DFT results

Compound  Space group  Case  Theory  Result
trigonal ordered In0.5Ga0.5P  P3m1  under biaxial strain of -1.5% in the (0001) plane  r2SCAN meta-GGA  lattice parameter along the a axis 3.939 Å; c 20.00 Å; ρ_calc 4.568 g/cm3; avg. NN distance r_NN 2.409 Å; shortest Ga nearest-neighbour distance 2.355 Å; first-shell Ga bond distance (max.) 2.400 Å
monoclinic Ni3Au7  C2/m  -  N12  DOS near E_F (about ±0.2 eV) 0.692 states/eV per atom
orthorhombic AuPd6Fe2  Fmmm  FM ordering  DFT-LDA  calculated energy gap 0.0 eV
InGa3P2As2  R3m  -  B3LYP  calculated lowest direct bandgap 1.269 eV